Simulation summary

| formula | space group | method | result |
|---|---|---|---|
| Cu₅PuBr₁₂ | C2/m | r2SCAN+rVV10 | theoretical full band gap of the gapped spin channel 0.63 eV |
| BaAu₂SnSe₃S | P1 | r2SCAN+rVV10 | mean Bader effective charge Q_B of Ba 1.54 e; mean Bader effective charge Q_B of Au -0.02 e; mean Bader effective charge Q_B of Sn 1.33 e; mean Bader effective charge Q_B of Se -0.67 e; mean Bader effective charge Q_B of S -0.81 e |
| TiVTe4 | C2/m | r2SCAN+rVV10 | cell volume per atom 26.6 Å3/atom |
| C₁₈H₁₀F₆ | P1̄ | r2SCAN+rVV10 | energy above hull (E_hull) 291 meV per atom; atomization energy per atom 5.26 eV per atom; D_calc 1.70 g/cm^3 |
| CaMgAg₂Ga₂ | P3̄m1 | r2SCAN | plasma energy 5.80 eV; √⟨v_F²⟩ 8.50 ×10⁵ m/s; ρ·λ 13.1 ×10⁻¹⁶ Ω m²; ω_p,min 3.76 eV; Drude plasma energy (maximum over directions) 6.58 eV; ρλ along the most favorable axis 10.5 ×10⁻¹⁶ Ω m² |
| C₈H₁₄Br₂N₂O₂ | P2₁/c | r2SCAN+rVV10 | electron DOS mass m_de 6.4 m0; conduction-band effective DOS at 300 K 4.1e+20 cm^-3; energy of the next conduction band above the lowest one 0.00 eV; effective mass of holes 9.5 m0; m*_DOS,h 7.6 m0; VB effective density of states at 300 K 5.2e+20 cm^-3 |
| Na₂IrBr₆ | P3̄1m | HSE06 | maximum magnitude of the atomic-sphere moment μ(Ir) 0.63 μB |
| CaLaPt₄ | F4̄3m | r2SCAN | ε_1 at 633 nm -1.6; imaginary permittivity ε″ at 633 nm 22 |
| C9H10EuN3O9 | P-1 | r2SCAN+rVV10 | CB effective mass m_n* within the layers 13 m0; electron DOS mass m_de 8.6 m0; conduction-band effective DOS at 300 K 6.3e+20 cm^-3; spacing of the two lowest conduction bands in the spin channel of the CBM 0.03 eV; exchange splitting between the conduction band minima of the two spin channels 3.17 eV; effective mass of holes 9.7 m0 |
| YMgSe₂ | R3m | r2SCAN | formation energy per atom -1.70 eV per atom |
| KPaTe2 | R-3m | r2SCAN+rVV10 | N(E_F) including spin-orbit coupling 0.49 per eV per atom |
| MgFeAlO₄ | P4₁22 | r2SCAN+U | formation energy per atom -2.70 eV per atom |